Task: estimate the rev-vdW-DF2//r²SCAN+rVV10 result for the etch step (*Si)SiCl3 + H(g) → *Si• + SiHCl3(g) (H• breaking the last Si-Si back bond; once the site has reacted with 2 Cl2) on 2×1-reconstructed Si0.5Ge0.5(100) surface, one Cl per dimer atom (Si site with initial bonds d(Si–Cl) = 2.05, 2.06 and 2.06 Å, d(Si–Si) = 2.46 Å, A_cell = 1.22 nm²) (remark: r2SCAN+rVV10 missed its lab check on barriers; includes the strain of a crowded layer; one random arrangement of the alloy; semilocal DFT tends to lower or remove radicals' barriers; the saddle covers only part of the step).
Answer: forward activation barrier starting from the adsorbed reactant 0.22 eV, transition state energy with respect to the separated reactants 0.16 eV, ETS − E_products(ads) 3.68 eV and Ea,overall (largest rise from any state to a later one, incl. desorption) 0.29 eV

Task: estimate the RPBE//r²SCAN+rVV10 result for the reaction S-H* + TiCl4 → S-TiCl3* + HCl (first ligand exchange) on Ge(100)-(2×1), SH + H on every dimer, non-alternating (all SH on the same side of the dimer row) (1.28 nm² surface cell) (remark: r2SCAN+rVV10 missed its lab check on barriers).
Answer: surface reaction barrier from the adsorbed reactant, E_act 0.47 eV, ETS relative to separated reactants 1.26 eV, barrier for the back reaction of the adsorbed products 0.04 eV and Ea,overall incl. desorption (largest energy increase from any state to a later one) 1.26 eV

Task: estimate the r²SCAN+rVV10 result for the reaction C3H8(g) → CH(CH3)2* + H* (dissociative adsorption; CH(CH3)2 goes to the In atom and H to the N atom) at two bonded surface atoms (bare In and bare N) on bare InN(11-20) surface (1.40 nm² surface cell) (remark: this method missed its lab check on barriers; the saddle covers only part of the step).
Answer: surface reaction barrier from the adsorbed reactant, E_act 1.27 eV and ETS relative to separated reactants 0.76 eV

Task: estimate the HSE06-D3(BJ)//r²SCAN+rVV10 with a ωB97M-V cluster correction result for the reaction PH2* → PH* + H* (decomposition of an adsorbed fragment; the group's H moves to a surface C atom that is bonded to its site) at two bonded surface atoms (C-PH2 and bare C) on otherwise hydrogen-terminated diamond (110) (1.07 nm² supercell) (remark: r2SCAN+rVV10 missed its lab check on barriers).
Answer: Ea 0.84 eV and energy barrier in the reverse direction 1.61 eV

Task: estimate the rev-vdW-DF2//r²SCAN+rVV10 result for the reaction O-H* + Pd(acac)2 → O-Pd(acac)* + Hacac (first ligand exchange) on α-cristobalite SiO2(101) at a hydroxyl coverage of 4.9 nm⁻² (one OH per silanol Si) (1.63 nm² supercell) (remark: r2SCAN+rVV10 missed its lab check on barriers).
Answer: E(TS) − E(adsorbed reactants) 1.12 eV, TS energy relative to isolated reactants -0.24 eV and transition-state energy relative to the adsorbed products 0.40 eV

Q: What does r²SCAN+rVV10 give for the ligand transfer F* + HI → I* + HF, which hands I to a top Al atom (originally bonded to 6 F) on 6-fold site of α-AlF3(01-12) (1.92 nm² surface cell) (remark: this method missed its lab check on barriers; a higher saddle may lie on the way; the barrier may be largely the molecule's release from another site)?
A: The forward activation barrier starting from the adsorbed reactant is 1.13 eV, the transition state energy with respect to the separated reactants is 0.28 eV, the ETS − E_products(ads) is 1.39 eV and the Ea,overall (largest rise from any state to a later one, incl. desorption) is 1.62 eV.

Task: estimate the r²SCAN+rVV10 result for the reaction Si-N + H2 → Si-H + H-N of one molecule with one Si-N bond in amorphous Si46N32C26H28 (SiCN:H, [H] = 21 at.%) (at the bond with the lowest-energy activated complex found) (remark: barely checked against measurements; the glass is a bond-switching model; this glass's gap and easiest reactions may be those of defects; probably about 0.2 eV too low, to judge by coupled cluster on molecules).
Answer: E_act with respect to the molecule's most favorable state next to the bond 0.75 eV

Task: estimate the HSE06-D3(BJ)//r²SCAN+rVV10 result for the reaction Cl* + H* → HCl(g) (recombinative desorption) at neighbouring atoms of two dimers in one row (Ge-Cl and Ge-H) on otherwise clean 2×1-reconstructed Ge(001) with the first atom's dimer partner replaced by one P atom (2.56 nm² surface cell) (remark: r2SCAN+rVV10 missed its lab check on barriers).
Answer: activation energy Ea 2.03 eV and barrier for the back reaction of the adsorbed products 0.21 eV

Task: estimate the RPBE//r²SCAN+rVV10 result for the reaction O-H* + NbF5 → O-NbF4* + HF (first ligand exchange) on hydroxylated α-Al2O3(0001) with 15.3 bridging OH per nm² (1.37 nm² supercell) (remark: r2SCAN+rVV10 missed its lab check on barriers; other bonds change too).
Answer: E(TS) − E(adsorbed reactants) 1.06 eV

Task: estimate the rev-vdW-DF2//r²SCAN+rVV10 result for the reaction Si-H* + SiH3(NiPr2) → Si-NiPr2* + SiH4 (ligand's swap with surface hydrogen) on Si(100)-(2×1), with one H on each dimer atom (1.18 nm² cell) (remark: not checked against measurements; a higher saddle may lie on the way).
Answer: E(TS) − E(adsorbed reactants) 1.58 eV, TS energy relative to isolated reactants 1.09 eV, transition-state energy relative to the adsorbed products 0.99 eV and overall ΔE‡ including the desorption step (greatest rise from any state to any that follows it) 1.58 eV

Q: What does ωB97M-V//r²SCAN+rVV10 give for the ligand transfer F* + SiBr4 → Br* + SiFBr3, which hands Br to a top Hf atom (originally bonded to 5 F and 3 O) on fluorinated monoclinic HfO2(-111), with 18.3 F per nm² (1.31 nm² cell) (remark: r2SCAN+rVV10 missed its lab check on barriers; a higher saddle may lie on the way; a lower path may exist; the starting site has a lower form; the surface is metastable, as it has a lower form)?
A: The forward activation barrier starting from the adsorbed reactant is 1.09 eV, the transition state energy with respect to the separated reactants is 0.53 eV and the ETS − E_products(ads) is 0.54 eV.

Q: What does r²SCAN+rVV10 give for the reaction N2H4(g) + C2H5* → N2H3* + C2H6(g) (exchange with a surface group; the molecule's H atom bonds to the surface group's C atom, and the rest of the molecule stays on the surface) at a surface Ga atom on otherwise uncovered (10-10) surface of GaN (with an H-terminated N neighbour, 1.32 nm² supercell) (remark: not checked against measurements)?
A: The surface reaction barrier from the adsorbed reactant, E_act is 2.04 eV, the ETS relative to separated reactants is -0.13 eV and the barrier for the back reaction of the adsorbed products is 0.82 eV.